First-principles data

crystal & symmetry & case & method & result \\
\hline
lead zirconium sulfide Pb$_{3}$Zr$_{2}$S$_{7}$ & I4/mmm, no. 139 & - & PET-OMat-S (machine-learned potential) & formation energy -0.86 eV per atom \\
rock-salt YSe & Fm-3m & -1% biaxial strain in the (001) plane & PBEsol & lowest optical phonon at the zone centre (negative if imaginary) 209.8 cm⁻¹ \\